* Br2 I4 Nb1 Rb2 [C2/m, #12]: HISS DOS near E_F (about ±0.4 eV) 0.285 states/eV per atom
* Ca1 Ge2 Ni1 Ru1 [I-4m2, #119], neutral Ni antisite on the Ge site, supercell size: 25 atoms: optPBE-vdW DOS near E_F (about ±0.4 eV) 0.551 states/eV per atom
* Ga3 La1 Zn1 [I-4m2, #119]: r2SCAN DOS near E_F (about ±0.4 eV) 0.262 states/eV per atom
* Ag3 Cr1 Se4 [P-43m, #215]: PBEsol DOS near E_F (about ±0.4 eV) 0.462 states/eV per atom, spin polarisation near the Fermi level 55.74 %, Hill shear modulus 7.18 GPa, Young's modulus (Voigt–Reuss–Hill average) 19.61 GPa, C11 39.86 GPa, C12 16.39 GPa